First-principles data

| crystal | symmetry | theory | remark | theoretical band gap [eV] |
|---|---|---|---|---|
| PrZnGa | P63/mmc | r2SCAN | 4f levels left out | 0.00 |